First-principles data

Calculations on an unsupported 6-cation-layer ZrO2 (-111) slab cleaved from the monoclinic P21/c phase (bare slab, 2 Ga_Zr + 1 V_O per 44 Å² cell, Ga in the middle layers) with r2SCAN+rVV10 (remark: not checked against measurements) yield an avg. effective CN of Ga of 4.6, a mean Ga–ligand bond length of 1.935 angstrom, an average atoms-in-molecules (AIM) charge on gallium of 1.94 e, a nearest-neighbor Ga–Ga distance of 3.47 angstrom, a minimum Ga–oxygen vacancy separation of 2.21 angstrom and an average change in host bond vectors far from the dopant sites of 0.07 angstrom.